Relaxed structures from a DFT study of these cases:
- (cyclopentadienyl)tris(dimethylamido)hafnium adsorbed on hydroxylated monoclinic HfO2(-111), with 2.3 terminal OH and 2.3 bridging OH per nm²
- the reaction O-H* + HfCp(NMe2)3 → O-Hf(C5H5)(NMe2)2* + HNMe2 (HfCp(NMe2)3 = (cyclopentadienyl)tris(dimethylamido)hafnium) on hydroxylated monoclinic HfO2(-111), with 2.3 terminal OH and 2.3 bridging OH per nm²
- the reaction HfCp(NMe2)3 → Hf(C5H5)(NMe2)2* + NMe2* (HfCp(NMe2)3 = (cyclopentadienyl)tris(dimethylamido)hafnium) on hydroxylated monoclinic HfO2(-111), with 2.3 terminal OH and 2.3 bridging OH per nm²
- the reaction O-H* + HfCp(NMe2)3 → O-Hf(NMe2)3* + CpH (HfCp(NMe2)3 = (cyclopentadienyl)tris(dimethylamido)hafnium) on hydroxylated monoclinic HfO2(-111), with 2.3 terminal OH and 2.3 bridging OH per nm²

They can include metastable forms and reference structures, such as a clean host or a free molecule. Learned potentials proposed many of the starting structures, and made any amorphous part.

A slab (C11H35Hf37N3O78), relaxed in r2SCAN+rVV10 with the first 45 atoms held:
164
Lattice="11.8704 0 0 -4.9449 11.0328 0 0 0 32.5" pbc="T T F"
H 5.751 0.775 6.004
H 0.148 4.439 6
H 6.411 8.122 6.001
O 6.536 0.742 6.556
O 0.933 4.409 6.553
O 7.196 8.091 6.554
H 7.313 2.317 6.789
H 1.708 5.995 6.787
H -3.897 9.674 6.787
O 7.827 3.063 7.194
O 2.221 6.74 7.193
O -3.384 10.418 7.194
O 10.59 0.437 7.717
O 4.985 4.115 7.717
O -0.62 7.793 7.717
O 4.18 0.523 7.891
O -1.425 4.201 7.891
O 4.84 7.878 7.891
O 1.743 1.992 8.309
Hf 9.5 2.307 8.263
O 8.008 5.67 8.308
Hf 3.895 5.984 8.263
O 2.403 9.348 8.307
Hf -1.71 9.662 8.263
Hf 6.26 0.164 8.485
O 8.253 0.694 8.528
Hf 3.756 2.563 8.468
Hf 0.655 3.841 8.484
O 2.648 4.372 8.528
Hf -1.849 6.241 8.467
Hf 6.92 7.519 8.484
O -2.957 8.05 8.527
Hf 4.416 9.918 8.467
Hf 0.508 0.409 8.787
Hf 6.774 4.087 8.787
Hf 1.168 7.764 8.787
O 5.817 2.116 9.188
O 0.213 5.793 9.187
O 6.478 9.47 9.187
O -0.556 2.245 9.378
O 5.71 5.923 9.378
O 0.104 9.6 9.378
O 8.502 3.201 9.728
O 2.897 6.879 9.728
O -2.708 10.556 9.728
O 3.698 2.755 10.428
O -1.902 6.456 10.434
O 4.353 10.111 10.425
O 6.601 0.143 10.791
O 1.016 3.819 10.779
O 7.279 7.507 10.806
O 0.201 0.289 10.937
O 0.862 7.659 10.945
O 6.481 3.994 10.95
Hf 5.497 1.975 11.282
Hf -0.101 5.65 11.275
Hf 6.15 9.326 11.283
Hf -0.27 2.27 11.527
O 4.226 0.407 11.636
O -1.38 4.088 11.575
Hf 5.995 5.973 11.62
O 4.883 7.765 11.605
Hf 0.378 9.633 11.604
O 9.626 1.677 11.678
Hf 8.513 3.504 11.741
O 4.027 5.363 11.694
O -1.593 9.023 11.678
Hf 2.913 7.179 11.759
Hf -2.687 10.83 11.754
Hf 8.352 0.123 11.958
Hf 2.761 3.805 11.961
Hf -2.85 7.467 11.998
O 1.785 1.763 12.337
O 8.07 5.485 12.364
O 2.406 9.157 12.356
O 7.228 1.965 12.494
O 1.639 5.639 12.495
O -3.988 9.311 12.528
O 4.562 3.001 12.813
O -1.044 6.648 12.828
O 5.172 10.304 12.818
O -0.272 2.58 13.536
O 6.042 6.265 13.645
O 0.303 9.839 13.664
O 8.817 3.51 13.902
O 8.023 0.027 14.037
O 2.404 3.651 14.023
O 3.216 7.212 13.953
O -2.341 10.808 14.002
O -3.09 7.403 14.132
Hf 1.48 1.689 14.444
Hf 7.728 5.358 14.49
Hf 2.099 9.02 14.482
O 0.184 0.154 14.729
O 0.033 5.02 14.727
O 5.613 1.391 14.802
Hf 7.612 1.933 14.788
Hf 4.501 3.23 14.755
Hf 2.051 5.59 14.793
Hf -1.042 6.763 14.774
Hf -3.69 9.34 14.782
Hf 5.121 10.601 14.758
O 6.263 8.802 14.939
Hf -1.25 3.443 15.019
O 6.536 3.758 15.008
O 0.919 7.397 15.028
Hf -0.571 10.931 15.247
O 4.088 5.162 15.262
Hf 4.931 7.21 15.29
O 9.676 1.575 15.425
O 3.247 1.725 15.5
O 3.891 9.12 15.499
O -2.307 5.288 15.565
O -1.429 8.781 15.651
O 0.438 2.673 16.077
O 6.821 6.376 16.082
O 1.204 10.067 16.068
H 0.969 3.431 16.451
H 1.743 10.788 16.478
H -1.511 8.709 16.613
O 7.383 1.347 16.748
O 1.739 4.929 16.708
O -3.575 9.796 16.743
H 6.858 6.089 16.996
H 8.222 1.313 17.215
H 2.519 5.002 17.266
N 4.316 7.055 17.308
H 4.944 5.049 17.476
H -3.147 7.362 17.478
N 4.044 0.134 17.734
H 5.267 1.879 17.692
H 3.511 2.2 17.672
H 3.549 8.982 17.662
H 11.387 1.07 17.821
C 4.289 1.562 18.078
C 4.636 5.89 18.101
H -1.704 6.648 18.243
C 3.779 8.065 18.199
H 0.146 9.369 18.261
C -2.624 7.227 18.425
Hf -2.861 10.361 18.381
H 1.086 10.856 18.434
C 0.091 10.416 18.549
C 0.085 0.843 18.712
H 1.569 2.492 18.719
H 3.778 5.56 18.717
H 2.854 7.71 18.685
H 5.443 6.092 18.831
H 4.484 8.302 19.015
N -2.331 8.506 19.046
H 8.611 6.601 19.071
C 1.196 1.585 19.169
H 4.317 1.694 19.168
H 6.1 9.988 19.467
H -0.152 10.479 19.621
C 6.844 10.765 19.571
H -0.731 7.799 20.236
C 1.71 0.942 20.326
C -1.705 8.299 20.339
C -4.027 10.831 20.575
H 2.552 1.274 20.917
H -1.533 9.244 20.859
H -2.332 7.671 20.988
H -3.893 10.123 21.38

A slab (C11H35Hf37N3O78), relaxed in r2SCAN+rVV10 with the first 45 atoms held:
164
Lattice="11.8704 0 0 -4.9449 11.0328 0 0 0 32.5" pbc="T T F"
H 5.751 0.775 6.004
H 0.148 4.439 6
H 6.411 8.122 6.001
O 6.536 0.742 6.556
O 0.933 4.409 6.553
O 7.196 8.091 6.554
H 7.313 2.317 6.789
H 1.708 5.995 6.787
H -3.897 9.674 6.787
O 7.827 3.063 7.194
O 2.221 6.74 7.193
O -3.384 10.418 7.194
O 10.59 0.437 7.717
O 4.985 4.115 7.717
O -0.62 7.793 7.717
O 4.18 0.523 7.891
O -1.425 4.201 7.891
O 4.84 7.878 7.891
O 1.743 1.992 8.309
Hf 9.5 2.307 8.263
O 8.008 5.67 8.308
Hf 3.895 5.984 8.263
O 2.403 9.348 8.307
Hf -1.71 9.662 8.263
Hf 6.26 0.164 8.485
O 8.253 0.694 8.528
Hf 3.756 2.563 8.468
Hf 0.655 3.841 8.484
O 2.648 4.372 8.528
Hf -1.849 6.241 8.467
Hf 6.92 7.519 8.484
O -2.957 8.05 8.527
Hf 4.416 9.918 8.467
Hf 0.508 0.409 8.787
Hf 6.774 4.087 8.787
Hf 1.168 7.764 8.787
O 5.817 2.115 9.188
O 0.213 5.793 9.187
O 6.478 9.47 9.187
O -0.555 2.245 9.378
O 5.71 5.923 9.378
O 0.105 9.6 9.378
O 8.502 3.201 9.729
O 2.897 6.879 9.728
O -2.708 10.556 9.728
O 3.701 2.753 10.435
O -1.907 6.452 10.433
O 4.362 10.125 10.437
O 6.614 0.157 10.802
O 1.006 3.822 10.781
O 7.274 7.504 10.785
O 0.2 0.295 10.938
O 6.476 3.971 10.942
O 0.862 7.662 10.943
Hf 5.493 1.974 11.297
Hf -0.116 5.661 11.292
Hf 6.154 9.333 11.298
Hf -0.273 2.276 11.532
Hf 6.001 5.953 11.541
O 4.224 0.415 11.63
O -1.387 4.094 11.603
O 4.89 7.765 11.625
Hf 0.386 9.644 11.603
O 9.617 1.683 11.672
O 4.022 5.353 11.657
Hf 2.906 7.163 11.735
O -1.58 9.036 11.691
Hf 8.513 3.5 11.751
Hf -2.692 10.84 11.762
Hf 8.366 0.117 11.989
Hf 2.754 3.8 11.972
Hf -2.849 7.473 11.986
O 1.763 1.783 12.346
O 2.446 9.146 12.327
O 8.04 5.477 12.352
O 7.234 1.947 12.543
O 1.626 5.632 12.482
O -3.97 9.304 12.503
O 4.569 3.012 12.845
O -1.054 6.686 12.846
O 5.21 10.364 12.853
O -0.299 2.549 13.556
O 5.982 6.177 13.573
O 0.41 9.916 13.638
O 8.793 3.535 13.914
O 3.19 7.173 13.894
O 2.412 3.687 14.04
O -2.399 10.854 13.962
O -3.175 7.334 14.086
O 3.079 10.991 14.1
Hf 2.151 9.004 14.437
Hf 1.431 1.672 14.469
Hf 7.736 5.355 14.514
O -0.015 5.068 14.735
O 6.268 8.729 14.711
O 5.615 1.38 14.838
Hf 7.593 1.915 14.784
Hf 4.494 3.238 14.798
Hf 1.98 5.59 14.796
Hf -1.115 6.89 14.811
Hf -3.605 9.27 14.819
Hf 5.162 10.539 14.821
O 0.232 0.082 15.001
Hf -1.267 3.477 15.029
O 6.525 3.755 15.033
Hf 5.014 7.134 15.026
O 0.91 7.432 15.021
Hf -0.631 10.905 15.212
O 9.64 1.58 15.358
O 3.219 1.726 15.416
O 4.055 5.24 15.407
O -1.522 8.899 15.449
O 3.936 8.965 15.514
O -2.343 5.339 15.576
O 0.4 2.701 16.08
O 6.679 6.383 16.092
O 1.169 9.852 16.174
H 0.922 3.446 16.485
H 7.186 7.14 16.501
H 0.728 9.077 16.56
O 1.707 4.967 16.719
O 7.928 8.651 16.72
O 7.395 1.309 16.822
H 8.28 1.373 17.23
H 5.091 2.515 17.348
H 2.498 4.925 17.264
H -3.218 8.654 17.35
H 10.065 0.659 17.387
N 4.459 0.49 17.486
H 2.359 0.099 17.6
H 3.324 2.304 17.571
H 3.744 9.346 17.618
H 2.099 7.818 17.656
C 4.31 1.913 17.839
H -1.518 9.753 18
H 0.556 7.099 18.144
C -1.64 10.834 18.086
C 9.738 0.161 18.294
Hf 1.595 10.893 18.264
C 3.89 10.071 18.413
C 1.384 7.745 18.481
H 6.957 2.881 18.74
H 4.45 2.055 18.915
N 0.93 9.05 18.909
H 3.187 0.047 19.149
H 1.889 7.203 19.296
C 10.179 0.504 19.566
N 6.608 1.118 19.849
H 10.831 1.336 19.801
C 6.914 2.536 19.773
H -0.82 8.282 19.825
C 3.883 9.723 19.806
C 0.055 8.908 20.057
H 7.888 2.738 20.239
H 3.353 8.886 20.237
H 6.163 3.141 20.302
H -0.319 9.874 20.401
C 4.674 10.63 20.496
H 0.577 8.432 20.902
C 6.555 0.709 21.242
H 1.518 10.661 21.338
H 4.821 10.653 21.567
H 7.481 0.995 21.756
H 5.713 1.184 21.766
